First-principles data

formula	symmetry	case	theory	remark	result
gaseous Si(nPr)	-	name: propylsilicon	B2GP-PLYP-D3(BJ)//ωB97X-D3(BJ)	not checked against measurements	vertical IE 6.89 eV; ionization energy (adiabatic) 6.66 eV; E(neutral) − E(anion) with both at the neutral equilibrium geometry 0.71 eV; E(neutral) − E(anion) at the anion's equilibrium geometry 0.86 eV
titanium carbide	Fm-3m	vacancy-mediated Ni diffusion, C-site species + V_C pair, chemical-potential range cut off by elemental precipitation or spontaneous vacancies, stability against other compounds not imposed	RPBE on r2SCAN geometries	the same calculation in r2SCAN missed its lab check; diffusion in real samples may be far faster	diffusion activation energy at the equilibrium vacancy concentration under Ti-rich conditions 1.92 eV; diffusion activation energy at the equilibrium vacancy concentration under C-rich conditions 2.42 eV
bixbyite indium oxide	Ia-3	complex formed by an O vacancy and interstitial H, total spin moment of 1 μB in the +2 charge state and 0 μB in the +1 charge state, with a metastable structure in the +1 charge state	HSE06 hybrid DFT	one charge is never the lowest (negative U); the pair isn't bound at some charges; such energies were too low in their lab check	vertical photoionization energy for electron emission from charge state +1 0.73 eV
InP	F-43m	As on In's site at the antiphase boundary on (110), after sliding sideways from the ideal structure, charge 0	HSE06 on r2SCAN geometries	not checked against measurements	E_seg at the site nearest the fault plane, negative for binding -0.616 eV
BPSG oxide with atomic ratios B/Si = 3/14 and P/Si = 2/14 (simulation cell Si28B6P4O75)	-	one Kr atom, site of lowest insertion energy in one supercell, nearest atom of the unperturbed glass 2.98 Å from its center, tightest contact Kr–O 3.12 Å	r2SCAN on r2SCAN+rVV10 geometries	not checked against measurements; the glass is a bond-switching model	solution energy (relative to the free gas, negative if bound) 0.02 eV
one Na atom on a free-standing pristine ZrS2 monolayer with the octahedral 1T structure	-	activated state for permeation through the membrane	r2SCAN+rVV10	the spin state depends on the k-mesh	Hirshfeld magnetic moment of Na 0.00 Bohr magnetons; total magnetisation 1 Bohr magnetons
amorphous oxide with a metal composition of In:Ga:Zn = 3:2:1	-	O atom (bonded to 3 In and 1 Ga; 3.02 Å from the defect) at interstitial H (charge +1; as a hydroxyl; nearest metals Ga at 2.4 Å, In at 2.6 Å, In at 2.9 Å, In at 2.9 Å and In at 3.1 Å)	r2SCAN meta-GGA	such values missed their lab check; a learned potential made the glass; includes a lasting rearrangement of the glass	¹⁷O C_Q -2.79 MHz; electric-field-gradient (EFG) asymmetry η 0.50
P21/c Hf0.5Zr0.5O2 with 6.25% of the cations replaced by Sc and 6.25% by Ta	-	zero pressure, one Hf14Zr14Sc2Ta2O64 SQS	r2SCAN+rVV10	-	mean atomic charge of Sc from Bader analysis 2.13 e; mean atomic charge of Hf from Bader analysis 2.72 e; mean atomic charge of Zr from Bader analysis 2.68 e; mean atomic charge of Ta from Bader analysis 3.04 e; mean atomic charge of O from Bader analysis -1.34 e
amorphous HfO2 surface with an OH density of 6.7 nm⁻²	-	reaction [C2H3O2]* + Hf(OtBu)4 → OtBu* + [C2H3O2]Hf(OtBu)3* (Hf(OtBu)4 = tetrakis(tert-butoxo)hafnium) at a full inhibitor layer of acetic acid (bound by AcOH + OH* → C2H3O2* + H2O; 6.7 per nm²), less one molecule per cell,, at a gas pressure of 10 Pa, in a 1.19 nm² simulation cell	transition-state theory on rev-vdW-DF2//r2SCAN+rVV10	not checked against measurements; crowded by its periodic images; from a constrained structure, not a true saddle; one patch of a glass that a learned potential made; other bonds change too; the product can fall back, so it assumes a further step that takes 1 s; with estimated vibrations	common logarithm of the net per-site reaction rate in s⁻¹ at 150 °C, competition from other reactions ignored -19.9; common logarithm of the net per-site reaction rate in s⁻¹ at 250 °C, competition from other reactions ignored -17.2; common logarithm of the net per-site reaction rate in s⁻¹ at 350 °C, competition from other reactions ignored -16.6
the reaction cyclo[CH(SiI2)CHCHCHCH]* → (Cp)* + SiI2* on Si-terminated MnP-type RhSi(011) (axes b < a < c)	-	-	RPBE//rev-vdW-DF2	not checked against measurements	reaction energy E_rxn, non-interacting separate adsorbates 0.27 eV
adsorbed ZnCl2 on Ir(111)	-	-	rev-vdW-DF2	-	ZPE change on adsorption 0.01 eV; q_Bader(ads) -0.05 e; adsorbate-induced work function change, one adsorbate per 1.03 nm² -0.25 eV; upper end of the adsorbate's harmonic vibrational spectrum 295 cm-1
in-plane Se divacancy in free-standing puckered monolayer SnSe	-	-	r2SCAN+rVV10	not checked against measurements	E_f(q = 0), referenced to bulk Se 4.05 eV; zero-charge formation energy in Sn-rich growth conditions 2.74 eV; zero-charge formation energy in Se-rich growth conditions 4.05 eV
the gas-phase dissociation CoOI⁻ → CoO + I⁻	-	-	ωB97M-V//ωB97X-D3(BJ)	not checked against measurements	dissociation energy at 0 K 2.72 eV
addition MoO2I2(g) + SiH4(g) → MoH(O)(SiH3O)I2(g)	-	-	ωB97X-D3(BJ)	-	change in entropy from reactants to products at 298 K and 1 bar -130.6 J/(mol K); vibrational zero-point term in Δ_rH 9.0 kJ/mol
wurtzite GaN	P63mc	Si on Ga's site, charge +1	r2SCAN meta-GGA	-	on-site IFC of Si (softest axis) 28.8 eV/Å²; on-site IFC of Si (intermediate axis) 29.8 eV/Å²; maximum principal value of the onsite force-constant tensor Φ_ii of the silicon atom 29.8 eV/Å²
dissociative attachment process e + OsCl4 → Cl + OsCl3⁻ in the gas phase	-	-	r2SCAN-D4//ωB97X-D3(BJ)	not checked against measurements; a ground state's spin is unsure	thermochemical reaction threshold ΔE(0 K) 0.34 eV
4:1:1 amorphous In-Sn-Zn oxide (In:Sn:Zn atomic ratio)	-	-	DD-PBE0	a learned potential made the glass; not checked against measurements	optical dielectric constant 4.03
dehydrated amorphous SiO2 with 1.4 free OH groups per nm² and strained, exposed Si atoms	-	reaction O-H* + Ru(tmm)(CO)3 → O-Ru(CO)3(tmm·H)* (Ru(tmm)(CO)3 = tricarbonyl(trimethylenemethane)ruthenium), 1.45 nm² supercell	r2SCAN+rVV10	this method missed its lab check on barriers; a lower path may exist; one patch of a glass that a learned potential made; the saddle covers only part of the step; the saddle may be that of another motion; the slab has a lower form	activation barrier relative to the adsorbed state 0.92 eV; apparent activation energy relative to the separated reactants 0.21 eV
an extra Sb atom in amorphous Si2N2O	-	Fermi level at mid-gap	DD-PBE0 on r2SCAN geometries	not checked against measurements; a learned potential made the glass; the guest binds to a flaw of the glass in some cells	equilibrium charge state 1 e
RuSi	Pm-3m	Ge on Ru's site	r2SCAN + defect scattering theory	not checked against measurements	dilute-limit defect resistivity per at.% 4.97 μΩ cm per at.%
an isolated pair of neutral Ga and Cd atoms	-	lowest electronic state found, spin-unrestricted	scalar-relativistic r2SCAN	-	⟨S^2⟩ at 2.2 Å separation 0.76; ⟨S^2⟩ at 2.4 Å separation 0.76; ⟨S^2⟩ at 2.6 Å separation 0.76
model native oxide of W: a-WO3, 4.1 OH nm⁻²	-	(dimethylamino)trimethylsilane adsorbed, at a gas pressure of 10 Pa, in a 1.46 nm² simulation cell	transition-state theory on HSE06-D3(BJ)//r2SCAN+rVV10	not checked against measurements; one patch of a glass that a learned potential made	log10 of the equilibrium fractional coverage by the intact molecule at 250 °C, ignoring reactions -10.6
Si32C16O48H32 supercell representing OSG (SiCOH) with one CH2 bridge per three oxygen bridges	-	one NH3 molecule	transition-state theory on PBE0-D3(BJ) on r2SCAN+rVV10 geometries	not checked against measurements; the glass is a bond-switching model; may hold only below about 10^4 Pa; uncertain by an order of magnitude or more; a real film may be far more permeable; in some cells a lower path may be missing, or the top is approximate, as no saddle converged, or what the saddle joins is unconfirmed	common logarithm of the infinite-dilution permeability in mol m⁻¹ s⁻¹ Pa⁻¹ at T = 25 °C (median of 5 supercells) -21.2
(Sr, Ge)-codoped w-GaN with Sr on 25% and Ge on 25% of cation sites	-	zero pressure, one Ga24Sr12Ge12N48 SQS	r2SCAN+rVV10	the gap is narrow, which makes responses unsure	effective IR-active phonon frequency for E ⊥ c 429 cm-1; effective frequency of polar phonons polarised along c 400 cm-1